{"formula": "bixbyite In2O3", "sg": "No. 206", "case": "complex formed by a Ga substitutional on In and a N substitutional on O, charge +3, spin 1, on the In site with 6 O at a mean 2.19 Å, about C1 symmetry, nucleus: In with 5 O at 2.08 to 2.17 Å, 2.9 Å from the atom with the most spin", "xc": "HSE06", "remark": "the ground state is unsure; the isotropic part lacks core polarization", "principal ¹¹⁵In hyperfine value (smallest in size) [MHz]": -17.1, "principal ¹¹⁵In hyperfine value (middle in size) [MHz]": -23.6, "principal ¹¹⁵In hyperfine value (largest in size) [MHz]": -24.4}
{"formula": "zinc-blende InP", "sg": "F-43m", "case": "In on P's site, charge -1, spin 1/2, about Cs symmetry, nucleus: In with 4 In at 2.63 to 2.79 Å, part of the defect and with the most spin", "xc": "HSE06", "remark": "the isotropic part lacks core polarization", "principal ¹¹⁵In hyperfine value (smallest in size) [MHz]": 143, "principal ¹¹⁵In hyperfine value (middle in size) [MHz]": -273, "principal ¹¹⁵In hyperfine value (largest in size) [MHz]": -275}